DFT results

- intermediate in the aqueous cleavage of the Si-Si bond of SiH2-Si on an edge of a ten-atom cage cut from silicon and capped with H, as on a (100) face (a cluster model of silicon) by water, 3 further explicit waters, in pure water, direct path with no adduct; at this point: with the bond broken and a new group on the center: ωB97M-V/SMD//B3LYP-D4 IAO atomic charge at the Si centre 0.87 e, IAO partial charge of the leaving silicon atom -0.39 e, Wiberg bond order of the new Si–O bond 0.72
- bare Cu(111) slab, reaction C8H17S* → C8H16 + SH* at a full inhibitor layer of 1-octanethiol (bound by OctSH → C8H17S* + ½ H2; 6.1 per nm²), 1.48 nm² supercell: optB88-vdW//r²SCAN+rVV10 (remark: r2SCAN+rVV10 missed its lab check on layers' densities and losses) energy change of reaction, with the gaseous product released from the surface 2.33 eV
- antimonselite (Sb2Se3), C substituting for Sb, 4c Wyckoff site, 5 Se neighbors, mean distance 2.84 Å: hybrid DFT (HSE06) (remark: unreliable, as a larger cell changes the relaxation energy greatly; not checked against measurements) lattice relaxation energy for hole capture by the -1 charge state 0.34 eV, mean phonon energy Eph for capture of a hole by the -1 charge state 31 meV
- Pd in place of one Mo atom in the top plane of the Mo(110) surface: BEEF-vdW on rescaled rev-vdW-DF2 geometries (remark: the same calculation in rev-vdW-DF2 missed its lab check on pure metals) E_sub (Pd replacing Mo, solid Pd and Mo as references) -0.44 eV, solute segregation energy (zero at the corresponding site 4.4 Å deep, negative where this site is more stable) -1.38 eV
- gas-phase reaction TaF5(thf) → TaF5 + THF, thf: tetrahydrofuran: a collision-limit estimate on CCSD(T)//PBE0-D3(BJ) (remark: not checked against measurements) log10 k∞ (s⁻¹), upper bound, 200 °C 4.1, log10 k∞ (s⁻¹), upper bound, 300 °C 6.6, log10 k∞ (s⁻¹), upper bound, 400 °C 8.3
- O adatom on clean Ti(0001), θ = 0.84 nm⁻²: r²SCAN+rVV10 (remark: the slab's magnetism is unchecked; the slab's magnetism is probably much exaggerated) change in work function on adsorption (ΔΦ) 0.03 eV, adsorbate spin magnetic moment from Hirshfeld partitioning (absolute value) 0.02 Bohr magnetons
- amorphous form of InGaZnO4, O atom (of a hydroxyl; neighbours Ga at 1.88 Å (which has 4 O), Zn at 2.09 Å (5 O), Zn at 2.25 Å (5 O); H at 0.974 Å; 0.97 Å from the defect) at interstitial H (charge +1; as a hydroxyl; nearest metals Ga at 2.4 Å, Zn at 2.5 Å, Zn at 2.7 Å, Zn at 2.8 Å and Ga at 3.0 Å): HSE06 on r²SCAN geometries (remark: such values missed their lab check; a learned potential made the glass) ¹⁷O QCC (C_Q) -6.10 MHz, η (EFG) 0.89
- bare W(110) slab, reaction MoOF4 → MoOF3* + F* at a full inhibitor layer of acetic acid (bound by AcOH → C2H3O2* + ½ H2; 7.4 per nm²), 1.48 nm² supercell: r²SCAN+rVV10 (remark: not checked against measurements; an unconfirmed saddle; its electronic state is in doubt; the adsorbed precursor is ionized, so this holds only at about one per cell; the inhibitors move aside, over an unknown barrier; the top may be a constrained point on the way into the layer) Ea from the adsorbed state 2.02 eV
- Si(100)-(2×1), with one H on each dimer atom, band of the antisymmetric C-H stretch of CH3 bonded to N (one mode per cell) at the reacting site after the step Si-H* + Hf(NEtMe)4 → Si-NEtMe* + HfH(NEtMe)3, 1.2 nm² cell: r²SCAN+rVV10 (remark: the product may have lower forms) average interatomic distance in the bonds that stretch 1.093 Å, longitudinal interatomic force constant (Cartesian IFC) of the bond 29.6 eV/Å²
- an intermediate of the gas-phase ligand exchange IrF6 + SiH2I2 → IrF5I + SiH2FI, quartet, whose only reacting bonds are the old Ir-F and the new Si-F: PW6B95-D3(BJ)//ωB97X-D3(BJ) (remark: not checked against measurements; strong spin-orbit coupling is left out) enthalpy change from the free reactants at 298 K -94.0 kJ/mol
- a-InGaZnO (In:Ga:Zn = 2:1:3), Zn atom (bonded to 5 O; to 4 O without the defect; 2.46 Å from the defect) at interstitial H (charge -1; as a hydroxyl; nearest metals Ga at 2.4 Å, Zn at 2.5 Å, Zn at 2.5 Å, In at 2.5 Å and Zn at 2.6 Å): DFT (r2SCAN) (remark: such values missed their lab check; a learned potential made the glass; it may ionize in a larger cell; metals trap two of the electrons, and in HSE06 such forms are almost never as stable as charge +1; includes a lasting rearrangement of the glass; the sign means little, as η is near 1) zinc-67 quadrupolar coupling C_Q -21.1 MHz, η (EFG) 0.97
- a-InGaZnO (In:Ga:Zn = 2:1:2), O atom (bonded to 1 In, 1 Ga and 1 Zn; 3.27 Å from the defect) at an O vacancy (charge +2; the missing O was bonded to 2 Ga and 1 Zn; nearest metals Zn at 2.1 Å, Ga at 2.3 Å, Ga at 2.8 Å, Zn at 3.1 Å and In at 3.1 Å): HSE06 on r²SCAN geometries (remark: such values missed their lab check; a learned potential made the glass) ¹⁷O QCC (C_Q) 4.22 MHz
- a-In-Ga-O (cation ratio In:Ga = 1:5), O atom (bonded to 3 Ga at 1.85 to 1.96 Å), quenched, defect-free, sample ID 2: r²SCAN with semicore states (remark: such values missed their lab check; a learned potential made the glass) ¹⁷O QCC (C_Q) 3.97 MHz
- gaseous P(vinyl)2, name: divinylphosphorus: ωB97X-D3(BJ) E_ZPE 2.326 eV
- gaseous Sn(allyl)Me3, name: (allyl)trimethyltin: ωB97X-D3(BJ) E_ZPE 4.867 eV
- Co_i in amorphous InGaZnO4, charge q = +2, EF − E_VBM = Eg/2, mean of the per-cell minimum-energy sites: DD-PBE0 on r²SCAN geometries (remark: not checked against measurements; a learned potential made the glass) solution energy relative to an isolated Co atom -6.40 eV
- gaseous InH(hmds), name: (bis(trimethylsilyl)amido)hydridoindium: ωB97M-V//ωB97X-D3(BJ) (remark: not checked against measurements) IP_ad 5.90 eV
- the gas-phase dissociative electron attachment e⁻ + SiMeF → SiMe + F⁻: B2GP-PLYP-D3(BJ)//ωB97X-D3(BJ) (remark: not checked against measurements) minimum energy thermochemically required for the reaction at 0 K 2.91 eV
- Ge (#227), B_Ge at the (111) CTB, net charge -1, measured from its energy on the bulk site: r²SCAN (VASP) (remark: not checked against measurements) relative energy of the site with local hexagonal stacking at a distance of 1.2 Å from the middle of the fault 0.072 eV, relative energy of the site with local cubic stacking at a distance of 2.1 Å from the middle of the fault 0.019 eV, relative energy of the site with local cubic stacking at a distance of 4.5 Å from the middle of the fault 0.004 eV, relative energy of the site with local cubic stacking at a distance of 5.3 Å from the middle of the fault -0.002 eV
- GeSi3 (#115), Ga substituting for Si, ordered alloy, Wyckoff position 2g with 2 Si and 2 Ge neighbors at an average distance of 2.38 Å: hybrid DFT (HSE06) (remark: this method missed its lab check) highest stable charge q 0.00 e, lowest stable charge state -1 e
- O-site N in amorphous In-Zn mixed oxide ([In]:[Zn] = 1:1), threefold O site in the pristine host, with Zn at 1.95 Å and In at 2.05 and 2.11 Å: DFT (r2SCAN) (remark: a learned potential made the glass; not checked against measurements, and a related check on crystals missed; one site in one model) (+/-) CTL above the VBM 0.88 eV
- F⁻ attack on a Si(OH)3-OSi(OH)F2 cluster representing SiO2 with Si–O bond rupture in aqueous medium, extra explicit waters: 3, etchant: 1 M, mechanism: associative: r²SCAN-D4/SMD//B3LYP-D4 (remark: this method missed its lab check) Gibbs energy of activation at 25 °C taken as the largest increase from the reactants or any preceding minimum 41.6 kJ/mol, lg(k/s⁻¹) per bond from Eyring theory at 25 °C and c(etchant) = 1 mol/L 5.5
- polar orthorhombic (Pca21) HfO2 with Ba on 3.12% of the cation sites and compensating vacancies on 1.56% of the O sites, (001) film at 0% biaxial strain, one quasi-random Hf31BaO63 cell, uniform polarization reversal through the tetragonal structure: r²SCAN+rVV10 (remark: this method missed its lab check; the tetragonal structure is distorted; real films switch at far lower fields) homogeneous-switching coercive field from the path's steepest slope, forward 16.7 MV/cm, intrinsic coercive field from the maximum slope of the switching path, backward 7.5 MV/cm
- rutile SnO2(110), hydroxylated with 4.7 terminal OH/nm² and 4.7 bridging OH/nm², reaction O-H* + GaEt3 → O-GaEt2* + C2H6 (first ligand exchange), 1.29 nm² surface cell: rev-vdW-DF2//r²SCAN+rVV10 (remark: r2SCAN+rVV10 missed its lab check on barriers; other bonds change too; sensitive to the slab's thickness) activation barrier from the adsorbed state 0.50 eV, TS energy vs. separated reactants -0.34 eV, reverse reaction barrier relative to the adsorbed product state 1.80 eV, maximum uphill energy along the full pathway through desorption, from any state to any later one 0.50 eV